Calculations on a Mn-on-Rh substitution (12-fold site) in CuGa₄Rh₃ (space group C2/m) (1 out of 12) with DFT-PBEsol yield a density of states within about 0.4 eV of the Fermi level of 0.370 states/eV per atom, a spin polarisation near the Fermi level of -11.45 %, a net spin moment of the cell of 1.542 μB and a largest spin moment on one atom of 2.051 μB.

With DFT (r2SCAN), we obtain for a neutral vacancy on the Li sublattice (site 1 of 2) in lithium peroxide (LiO) (space group P6̄m2) (48-atom host supercell) a mean outward shift of the defect site's first shell of neighbours of 0.046 Å and a largest shift of a host atom of 0.230 Å.

Calculations on AlAs₅B₄InSb (space group Cm) with vdW-DF-C09 (remark: doubtful: it includes the strain energy of another functional's geometry) yield an energy of mixing from Al2B4SbAs5 and In2B4SbAs5 in the Cm structure of 30.21 meV/atom.

Calculations on a Hg-on-Ga substitution in Cu₉Ga₂Sc (space group C2/m) (1 out of 6) with DFT (r2SCAN) yield a substitution energy of 0.4 eV.

Calculations on MgZr₃ (space group P4/mmm) with DFT (r2SCAN) yield a lattice constant a of 3.163 Å and a lattice constant c of 9.255 Å.

Calculations on B substituting for Ga (site 2 of 3) in In2Ga5Sb7 (space group I-4m2) (1 in 10) with SevenNet-l3i5 (machine-learned potential) yield a substitution energy of 1.8 eV.

With PET-MAD-S 1.6 (machine-learned potential), we obtain for AgGeP₃Si (space group Cm) a lowest optical phonon at the zone centre (negative if imaginary) of 61.43 cm⁻¹.

Calculations on Br substituting for Se in Cu2HgSnSe2Te2 (space group C2) (1 in 8) with DFT (r2SCAN) yield a lattice constant a of 13.58 Å, a lattice constant b of 6.042 Å, a lattice constant c of 6.073 Å, a mean distance from the doped site to its 4 nearest neighbours of 2.822 Å and a change in volume per atom of 1.385 %.

With hybrid DFT (HSE06), we obtain for InRh₂Ta₂ (space group I4/mmm) a calculated band gap of 0.0 eV.

Calculations on a neutral In-on-Al antisite defect (site 2 of 7) in Al₇As₂InP₆ (space group Cm) (32-atom cell, μ_i = μ_i(pure element)) with DFT-PBEsol yield a formation energy of 0.7 eV.

Calculations on a (010)-oriented AlGa₂Ru₃ surface (space group Cmmm) (t_film = 6.3 Å) with hybrid DFT (HSE06) (remark: doubtful: it includes the strain energy of another functional's geometry) yield a surface energy of 1.9 J/m².

Calculations on NiTi (space group P21/m) with vdW-DF3-opt2 yield a density of states within about 0.4 eV of the Fermi level of 0.917 states/eV per atom.

With hybrid DFT (HSE06), we obtain for Nb₄PbTa₄ (space group Imm2) a volume of 19 Å³ per atom.

Calculations on Sr substituting for Rb in Rb2LiInF6 (space group Fm-3m) (1 in 8) with r2SCAN+D3(BJ) (remark: doubtful) yield a net spin moment of the cell of 0.407 μB and a largest spin moment on one atom of 0.019 μB.

With hybrid DFT (HSE06), we obtain for the (100) surface of FeRh2Ge (space group I4/mmm) (4.0 Å film) a work function of 4.4 eV.

Calculations on GaInMg₁₄ (space group P4/mmm) with hybrid DFT (HSE06) (remark: doubtful) yield a density of states within about 0.4 eV of the Fermi level of 0.335 states/eV per atom.

With PBE0-1/3, we obtain for neutral interstitial Cu in Ba₂GeO₆Zr (space group Fm3̄m) (40-atom host supercell) a calculated widest gap near the Fermi level of 5.055 eV and a calculated gap between filled and empty levels of 0.000 eV.

With PBEsol+DMFT, we obtain for the (010) surface of VInF3 (space group C2/m) (8.0 Å film) a largest lasting moment of a d shell in the paramagnet of 2.942 μB and a largest instantaneous moment of a d shell of 2.996 μB.

Calculations on AsBa₄Se₂ (space group Cmcm) with r2SCAN+D3(BJ)-ATM+SOC yield a density of states within about 0.4 eV of the Fermi level of 0.556 states/eV per atom.

With HISS+SOC, we obtain for Al₅Ni₄Ta (space group P4/mmm) a calculated band gap of 0.0 eV.

With DFT (r2SCAN), we obtain for MgPtSn (space group P6̄2m) a lattice constant a of 7.434 Å and a lattice constant c of 3.594 Å.

With DFT-PBEsol, we obtain for Mg2Cd2ZnS5 (space group Cm) a formation energy of -1.0 eV per atom.

With EAM (force field), we obtain for Cu₄PdPt₅ (space group P2/m) a bulk modulus of 185 GPa.

With DFT (LDA), we obtain for Cs2CaCd2S4 (space group C2/m) (remark: doubtful: it includes the strain energy of another functional's geometry) a formation energy of -1.3 eV per atom.

Calculations on a (112̄0)-oriented CCrNW surface (space group P3m1) (t_film = 5.6 Å) with optB86b-vdW (remark: doubtful: it includes the strain energy of another functional's geometry) yield a surface energy of 3.5 J/m².

Calculations on a neutral V interstitial in V2Te3 (space group R-3c) (30-atom cell, Te-rich) with r2SCAN+D3(BJ)-ATM yield a formation energy of 0.2 eV.

With DFT (r2SCAN), we obtain for a (110) slab of Rh₈W (~11 Å thick ({100} of the parent cubic lattice), outermost Rh replaced by Co) a work function of 4.1 eV.

With MACE-MPA-0 (machine-learned potential), we obtain for AgGaTe2 (space group I-42d) a formation energy of -0.3 eV per atom. In experiments on it, the formation enthalpy is -0.3633 eV/atom.

With HISS, we obtain for a (100)-oriented La₄Se₃Sn surface (space group I4/mmm) (t_film = 9.2 Å) (remark: doubtful) a work function of 2.8 eV.

With PBEsol0, we obtain for a neutral vacancy on the Se sublattice in Cs₂S₂Se (space group Cmc2₁) (40-atom host supercell) a calculated widest gap near the Fermi level of 2.591 eV and a calculated gap between filled and empty levels of 2.591 eV.

With DFT (LDA), we obtain for a (112̄0)-oriented IrMg₄PtSi₂ surface (space group P6̄m2) (t_film = 10.5 Å) (remark: doubtful: it includes the strain energy of another functional's geometry) a surface energy of 1.5 J/m².

With HISS, we obtain for the (10-10) surface of CaZnGe (space group P-62m) (11.9 Å film) (remark: doubtful) a work function of 2.8 eV.